DFT results

Ag2BaSiS2Te2 (space group C2), +2.4% biaxial strain parallel to (001)
functional: HSE06
calculated band gap: 1.77 eV

Al6Ga3ZrHf2 (space group Fmmm)
functional: MACE-MPA-0 (machine-learned potential)
mean atomic volume: 17.0 A^3/atom

AlZr2 (space group P6_3/mmc), with the lattice vectors of Ti2Al
functional: rev-vdW-DF2
remark: without LO-TO splitting
highest-frequency Γ mode without LO–TO splitting: 399 cm⁻¹

Zn4Ni3Rh (space group P4/mmm)
functional: PBEsol
mean atomic volume: 11.9 A^3/atom

Ba2RhTaO6 (space group Fm-3m)
functional: TASK
remark: doubtful
CBM effective mass: 0.41 m₀

dithallium selenide (space group P-3m1)
functional: vdW-DF3-opt1
remark: without LO-TO splitting
highest-frequency Γ mode without LO–TO splitting: 100 cm⁻¹

orthorhombic barium indium oxide, -1% biaxial strain parallel to (001)
functional: PBEsol
remark: doubtful
mean clamped-ion dielectric constant: 4.651
direction-averaged n(0): 2.157

CaKP (space group P4/nmm)
functional: PBEsol
remark: doubtful
static ε_r: 27.2